Calculated properties

| compound | symmetry | system | method | remark | result |
|---|---|---|---|---|---|
| RhAs (rhodium monoarsenide) | Pnma | (100) facet, 5.6 Å thick | hybrid DFT (HSE06) | - | work function 5.0 eV |
| TiSn4S2Se8 | P3m1 | neutral antisite sulfur on the selenium sublattice (S_{Se}) (site 4 of 8), 45-atom cell, chemical potentials of the pure elements | rev-vdW-DF2 | doubtful: it includes the strain energy of another functional's geometry | defect formation energy -0.3 eV |
| IrRh2Pt | R-3m | (11-20) facet, 8.1 Å thick | MS0 | - | density of states within about 0.2 eV of the Fermi level 1.411 states/eV per atom |
| Nb6VAl | Pm-3 | hafnium substitutional on vanadium (Hf_{V}), 1-in-4 replacement | rVV10 | doubtful: it includes the strain energy of another functional's geometry | substitution energy 0.2 eV |
| Fe8Al2Si | C2/m | (100) surface, 15.0 Å film | PET-OMat-S (machine-learned potential) | - | surface energy 2.3 J/m² |
| Ni2SeS3 | - | sheet | optB86b-vdW | - | electron affinity 5.3 eV |
| Ti2Pt2SeS3Te4 | P1 | - | r2SCAN+rVV10 | - | density of states within about 0.4 eV of the Fermi level 0.226 states/eV per atom; energy of mixing from TiPtSe2Te2 and TiPtS2Te2 in the Cm structure -4.951 meV/atom |
| Ge4Sn2STe5 | Cm | - | HISS | doubtful: the cells may differ in a second way, such as a distortion that only some of them made, so their differences needn't come from the stated change | theoretical band gap 0.5 eV |
| HfNb2Ti3C6 | C2/m | neutral carbon-site vacancy (V_{C}) (site 2 of 2), 36-atom simulation cell | r2SCAN+SOC | - | density of states within about 0.4 eV of the Fermi level 0.249 states/eV per atom |
| AgSbS2 (silver antimony disulfide) | P2/c | - | DFT-PBEsol | - | mean electron mass 0.31 electron masses |
| HfPdGa | P-62c | Li substituting for Pd (10-fold site), 1 in 12 | DFT-PBEsol | - | density of states within about 0.4 eV of the Fermi level 0.440 states/eV per atom |
| cubic perovskite strontium ferrate(IV) | Pm-3m | barium substitutional on strontium (Ba_{Sr}), 1-in-7 replacement | DFT (r2SCAN) | - | density of states within about 0.4 eV of the Fermi level 0.161 states/eV per atom; spin polarisation near the Fermi level 16.33 %; net spin moment of the cell 27.59 μB; largest spin moment on one atom 3.361 μB |